tetragonal Al2Cu (space group #140), tungsten at the aluminum position (W_Al), θ phase structure, 96-site supercell / r2SCAN meta-GGA / shortest W-Al interatomic distance: 2.56 Å / displacement of W from the ideal lattice site: 0.30 Å / W coordination number (CN): 11 / defect relaxation volume: -2.4 Å³ / lowest principal component of the defect's elastic dipole: -2.2 eV / intermediate principal component of the force-dipole tensor: -1.7 eV